First-principles data

- PrMnO3 in Pnma: r2SCAN+U (remark: 4f moments left out) largest local moment 3.37 μ_B, magnetisation μ0M 0.76 T, modulus of the electron spin polarization P(EF) 100 %, ferromagnetic stabilization energy relative to the lowest competing magnetic order 6.7 meV per magnetic atom
- GdMg4Cu2Cd in Immm: r2SCAN largest local moment 7.18 μ_B, magnetisation μ0M 0.00 T, modulus of the electron spin polarization P(EF) 0.0 %, ferromagnetic stabilization energy relative to the lowest competing magnetic order -10.2 meV per magnetic atom
- TiFeRh2 in Fm-3m: r2SCAN largest local moment 3.42 μ_B, magnetisation μ0M 0.90 T, modulus of the electron spin polarization P(EF) 54 %, ferromagnetic stabilization energy relative to the lowest competing magnetic order 63 meV per magnetic atom
- CsF3OV in P4bm: r2SCAN largest local moment 0.73 μ_B, magnetisation μ0M 0.00 T, ferromagnetic stabilization energy relative to the lowest competing magnetic order -12 meV per magnetic atom